formula & space group & functional & remark & maximum zone-center phonon frequency (no LO-TO splitting) [cm-1] \\
\hline
CsCaInBr$_{6}$ & No. 149 & GGA-PBEsol & without LO-TO splitting & 214 \\
CoGa$_{2}$Al$_{6}$ & No. 71 & GGA-PBEsol & without LO-TO splitting & 346 \\
BaMnIrAs$_{2}$ & No. 119 & SevenNet-0 (machine-learned potential) & not the ground state; without LO-TO splitting & 207 \\
Y$_{3}$PdAl$_{5}$ & No. 189 & MACE-MPA-0 (machine-learned potential) & without LO-TO splitting & 273 \\
Cd3HgS2Se2 & R3m & Stillinger-Weber (force field) & without LO-TO splitting & 357 \\
BaSr$_{4}$Zn & No. 123 & PET-OMAD-S (machine-learned potential) & without LO-TO splitting & 111 \\
ZrPt4Pd & Cmcm & GGA-PBEsol & without LO-TO splitting & 210 \\
V$_{2}$Mn$_{3}$Al & No. 123 & GGA-PBEsol & without LO-TO splitting & 349 \\